compound & symmetry & theory & result \\
\hline
Rb2TlCl3 & P-3m1 & r²SCAN+rVV10 & lowest optical phonon frequency at Γ 47 1/cm; highest zone-centre vibrational frequency including the LO shift 179 1/cm; average polar-mode frequency ⟨ω⟩ 60 1/cm \\
TeO2 (tellurium(IV) oxide) & P-421m & r²SCAN+rVV10 & lowest optical phonon frequency at Γ 91 1/cm; highest zone-centre vibrational frequency including the LO shift 810 1/cm; smallest eigenvalue of the total (electronic + ionic) static dielectric tensor 3.88 \\
K3Be4(P3O10)(PO4)2 & P21212 & r²SCAN+rVV10 & lowest optical phonon frequency at Γ 23 1/cm; highest zone-centre vibrational frequency including the LO shift 1284 1/cm \\
BaHSBr & R3m & r²SCAN+rVV10 & lowest optical phonon frequency at Γ 33 1/cm; highest zone-centre vibrational frequency including the LO shift 2750 1/cm; average polar-mode frequency ⟨ω⟩ 46 1/cm \\
SiO2 (silicon(IV) oxide) & Pmn21 & r²SCAN+rVV10 & lowest optical phonon frequency at Γ 36 1/cm; highest zone-centre vibrational frequency including the LO shift 1250 1/cm \\
ZnAs2O3Cl2 & Pnma & r²SCAN+D4 & lowest optical phonon frequency at Γ -69 1/cm; highest zone-centre vibrational frequency including the LO shift 870 1/cm \\
SrZn2As2 & P-3m1 & r²SCAN+rVV10 & lowest optical phonon frequency at Γ 66 1/cm; highest zone-centre vibrational frequency including the LO shift 232 1/cm \\
rhombohedral K2LiAlF6 & R-3m & r²SCAN+rVV10 & lowest optical phonon frequency at Γ 75 1/cm; highest zone-centre vibrational frequency including the LO shift 701 1/cm \\
ScMoO4 & C2/m & r²SCAN+rVV10 & lowest optical phonon frequency at Γ 40 1/cm; highest zone-centre vibrational frequency including the LO shift 880 1/cm; average polar-mode frequency ⟨ω⟩ 47 1/cm \\
K2SeBr2Cl4 & I4/m & r²SCAN+rVV10 & lowest optical phonon frequency at Γ 35 1/cm; highest zone-centre vibrational frequency including the LO shift 313 1/cm \\
KSr2IO6 & R-3 & r²SCAN+rVV10 & lowest optical phonon frequency at Γ 92 1/cm; highest zone-centre vibrational frequency including the LO shift 742 1/cm; average polar-mode frequency ⟨ω⟩ 157 1/cm \\
LiScSe2 & P3m1 & r²SCAN+rVV10 & lowest optical phonon frequency at Γ 111 1/cm; highest zone-centre vibrational frequency including the LO shift 444 1/cm \\
Li2Si4O9 (lithium tetrasilicate) & R3 & r²SCAN+rVV10 & lowest optical phonon frequency at Γ 98 1/cm; highest zone-centre vibrational frequency including the LO shift 1201 1/cm \\
BeSO4 (anhydrous beryllium sulfate) & I-4 & r²SCAN+rVV10 & lowest optical phonon frequency at Γ 195 1/cm; highest zone-centre vibrational frequency including the LO shift 1268 1/cm \\
SnGeSe3 & Cmc21 & r²SCAN+rVV10 & lowest optical phonon frequency at Γ 15 1/cm; highest zone-centre vibrational frequency including the LO shift 309 1/cm \\
Sn2SeBr2 & R-3m & r²SCAN+rVV10 & lowest optical phonon frequency at Γ 29 1/cm; highest zone-centre vibrational frequency including the LO shift 168 1/cm; average polar-mode frequency ⟨ω⟩ 29 1/cm \\
Ti2(CN2)N2 & P-3m1 & r²SCAN+rVV10 & lowest optical phonon frequency at Γ 169 1/cm; highest zone-centre vibrational frequency including the LO shift 2231 1/cm \\
PtP2H2 & P21/c & r²SCAN+rVV10 & lowest optical phonon frequency at Γ 71 1/cm; highest zone-centre vibrational frequency including the LO shift 1993 1/cm \\
BaSnS2 & P21/c & r²SCAN+rVV10 & lowest optical phonon frequency at Γ 24 1/cm; highest zone-centre vibrational frequency including the LO shift 308 1/cm \\
HfTiH3 & Cmme & PBEsol & lowest optical phonon frequency at Γ 117 1/cm; maximum phonon frequency ω_max at the Gamma point (no NAC) 1417 1/cm; ν(H) for oscillation in unison with its own images 1265 1/cm \\
B2TeSe4 & I4/m & r²SCAN+rVV10 & lowest optical phonon frequency at Γ 99 1/cm; highest zone-centre vibrational frequency including the LO shift 713 1/cm \\
Rb2TeI2Br4 & I4/m & r²SCAN+rVV10 & lowest optical phonon frequency at Γ 26 1/cm; highest zone-centre vibrational frequency including the LO shift 213 1/cm \\
LiPO3 (lithium metaphosphate) & P64 & r²SCAN+rVV10 & lowest optical phonon frequency at Γ 11 1/cm; highest zone-centre vibrational frequency including the LO shift 1312 1/cm \\
InZrS2 & P-3m1 & r²SCAN & lowest optical phonon frequency at Γ 4 1/cm; maximum phonon frequency ω_max at the Gamma point (no NAC) 332 1/cm \\
Tl2ThSnTe4 & Imma & r²SCAN+rVV10 & lowest optical phonon frequency at Γ 25 1/cm; highest phonon frequency 152 1/cm \\
K3TaSe2S2 & Fmm2 & r²SCAN+rVV10 & lowest optical phonon frequency at Γ 61 1/cm; highest zone-centre vibrational frequency including the LO shift 445 1/cm \\
YBi2Se4Cl & C2/m & r²SCAN+rVV10 & lowest optical phonon frequency at Γ 22 1/cm; highest zone-centre vibrational frequency including the LO shift 233 1/cm; average polar-mode frequency ⟨ω⟩ 25 1/cm \\
Ca5MgP4 & Pm & r²SCAN+rVV10 & lowest optical phonon frequency at Γ 59 1/cm; highest zone-centre vibrational frequency including the LO shift 380 1/cm \\
Pb2ThGe2O8 & R-3m & r²SCAN+rVV10 & lowest optical phonon frequency at Γ -137 1/cm; highest zone-centre vibrational frequency including the LO shift 892 1/cm \\
Lu2GeTe4 & Fd-3m & r²SCAN+rVV10 & lowest optical phonon frequency at Γ 38 1/cm; highest phonon frequency 173 1/cm \\
V3RhH & P42/mmc & LDA & lowest optical phonon frequency at Γ 123 1/cm; maximum phonon frequency ω_max at the Gamma point (no NAC) 1752 1/cm; ν(H) for oscillation in unison with its own images 1440 1/cm \\
MgGa2Te4 & I-4 & r²SCAN+rVV10 & lowest optical phonon frequency at Γ 59 1/cm; highest zone-centre vibrational frequency including the LO shift 272 1/cm \\